Computed values

We ran r²SCAN on orthorhombic Hf3MoZn2 [Cmmm] and found that its N(EF) is 0.76 per eV per atom.

When monoclinic Ni3IrGa [P21/c] is calculated with r²SCAN, the N(EF) is 0.79 per eV per atom.

We ran r²SCAN on orthorhombic Zr3Ir5 [Cmmm] and found that its N(EF) is 0.42 per eV per atom.

We ran r²SCAN on monoclinic Ni8Ge2Si [C2/m] and found that its N(EF) is 0.66 per eV per atom.

When hexagonal BaIr [P63/mmc] is calculated with r2SCAN+rVV10, the N(EF) is 0.66 per eV per atom.

We ran r²SCAN on La3RhIn3Pb2 [P-62m] and found that its N(EF) is 0.45 per eV per atom.

We ran r2SCAN+rVV10 on monoclinic CrNbS5 [P21/m] and found that its N(EF) is 0.25 per eV per atom.

We ran r²SCAN on tetragonal SrAg2Si2 [P4/nmm] and found that its N(EF) is 0.36 per eV per atom.

When orthorhombic cobalt(II) selenide [Pmmn] is calculated with r2SCAN+rVV10, the N(EF) is 0.43 per eV per atom.

When tetragonal ScTi2SnN [P4/mmm] is calculated with r²SCAN, the N(EF) is 0.77 per eV per atom.

We ran r²SCAN on YMgRh [Pnma] and found that its N(EF) is 0.49 per eV per atom.

When La2Zn4Al3Ge [P-4m2] is calculated with r²SCAN, the N(EF) is 0.29 per eV per atom.